DFT results

Cu2CoF6 [C2/m] by r2SCAN+U -> largest spin magnetic moment in an atom-centered sphere 2.62 μB
K3Re2NCl10 [I4/mmm] by r2SCAN+rVV10 -> largest spin magnetic moment in an atom-centered sphere 0.78 μB
MnFeTi2O6 [#1] by r2SCAN+U -> largest spin magnetic moment in an atom-centered sphere 4.13 μB
MnTeS4 [P2/m] by r2SCAN+rVV10 -> largest spin magnetic moment in an atom-centered sphere 2.92 μB
LaCo4Ge4 [I4/m] by r2SCAN -> largest spin magnetic moment in an atom-centered sphere 1.02 μB, energy of the most stable non-altermagnetic spin configuration with respect to the most stable altermagnetic one -120 meV per magnetic atom
CaAgW2O8 [#2] by r2SCAN -> largest spin magnetic moment in an atom-centered sphere 0.39 μB
URuSb2 [P4/nmm] by r2SCAN -> largest spin magnetic moment in an atom-centered sphere 2.30 μB
Tl2FeSnF6 [Pmmn] by r2SCAN+U -> largest spin magnetic moment in an atom-centered sphere 3.44 μB